* tetragonal LaYSi(100) slab [I4/mmm, tetragonal], film 6.7 angstroms in thickness: optB88-vdW (remark: doubtful: it includes the strain energy of another functional's geometry) surface energy 1.18 J/m2
* VSe [P63/mmc], (11-20) surface, 7.3 Å film: PBE (remark: not the ground state; doubtful) surface energy 0.71 J/m2
* tetragonal CdO(100) slab [P42/mnm, tetragonal], film 6.1 angstroms in thickness: SevenNet-l3i5 (machine-learned potential) surface energy 0.45 J/m2 [lab value: CdO (Fm-3m): mean surface energy = 0.5 J/m² (rough surface enthalpy from heat of dissolution of powder, heat of solution calorimetry)]
* Cu2AsBr [P3m1], (11-20) surface, 8.9 Å film: PET-OMAD-S (machine-learned potential) surface energy 0.02 J/m2
* Ti2AlC MAX phase [P63/mmc], (11-20) surface, 4.6 Å film: PBE surface energy 2.42 J/m2
* ferroelectric orthorhombic ZrO2(100) slab, film 13.1 angstroms in thickness: PBE (remark: doubtful: it includes the strain energy of another functional's geometry) surface energy 1.14 J/m2 [lab value: ZrO2 (monoclinic, P21/c): mean surface energy = 3.4 J/m² (surface enthalpy, anhydrous surface, averaged over facets, calorimetry on nanoparticles)]
* zinc-blende AlSb(110) slab, film 13.1 angstroms in thickness: LDA (remark: doubtful: it includes the strain energy of another functional's geometry) surface energy 0.71 J/m2
* orthorhombic HfTiN2(010) slab [Pmmn, orthorhombic], film 8.8 angstroms in thickness: PBEsol (remark: doubtful: it includes the strain energy of another functional's geometry) surface energy 1.67 J/m2
* orthorhombic TaNb2CN2(010) slab [Imm2, orthorhombic], film 4.4 angstroms in thickness: PET-OMat-S (machine-learned potential) surface energy 1.10 J/m2
* monoclinic Mg3Zn3SSe5(010) slab [Cm, monoclinic], film 18.5 angstroms in thickness: PBEsol+D3(BJ) (remark: doubtful: it includes the strain energy of another functional's geometry) surface energy 0.63 J/m2
* rhombohedral Zr2NC(11-20) slab [R-3m, rhombohedral], film 4.9 angstroms in thickness: PBEsol surface energy 3.35 J/m2
* cubic Ti(001) slab [Fm-3m, cubic], film 6.2 angstroms in thickness: LDA surface energy 1.92 J/m2 [lab value: Ti (phase not stated): mean surface energy = 1.7 J/m² (high temperature, printed temperature unit doubtful)]
* InScN2 [Cm], (010) surface, 5.3 Å film: PBEsol surface energy 1.57 J/m2
* fluorite-type SrCl2 [Fm-3m], (111) surface, 16.0 Å film: r²SCAN+rVV10+SOC surface energy 0.31 J/m2
* tetragonal SnPbS2(110) slab [P4/mmm, tetragonal], film 8.8 angstroms in thickness: vdW-DF-cx (remark: doubtful: it includes the strain energy of another functional's geometry) surface energy 0.46 J/m2
* trigonal HgCd2S2Se(11-20) slab [P3m1, trigonal], film 8.4 angstroms in thickness: PBEsol surface energy 0.32 J/m2